Compound	Space group	Functional	Result	lab value
CuAlSi<sub>2</sub>P<sub>4</sub>	#82	HSE	theoretical direct band gap 1.66 eV; crystal density 3.03 g/cm3; energy relative to competing phases -11 meV per atom	-
CrVO4-type InPO4	Cmcm	HSE	theoretical direct band gap 4.75 eV	-
LaZnAlP<sub>2</sub>O	#31	HSE	theoretical direct band gap 2.20 eV; crystal density 4.36 g/cm3; energy relative to competing phases 103 meV per atom	-
BeBr<sub>2</sub>	#72	HSE06+D3	theoretical direct band gap 6.67 eV; crystal density 3.61 g/cm3; energy relative to competing phases -1089 meV per atom	density 3.47 g/cm³ (298 K)
Rb<sub>3</sub>ReO<sub>5</sub>	#2	r²SCAN0	theoretical direct band gap 5.40 eV; crystal density 4.49 g/cm3	-
LaTaO<sub>4</sub>	#61	r²SCANh	theoretical direct band gap 4.13 eV; theoretical SOC-corrected band gap 4.12 eV; crystal density 7.70 g/cm3; energy relative to competing phases 19 meV per atom	-
HfOSe	#198	HSE	theoretical direct band gap 4.16 eV; theoretical SOC-corrected band gap 3.19 eV	-
Mg<sub>2</sub>Al<sub>2</sub>C<sub>2</sub>S	#166	HSE06+D3	theoretical direct band gap 3.70 eV; crystal density 3.03 g/cm3; energy relative to competing phases 34 meV per atom	-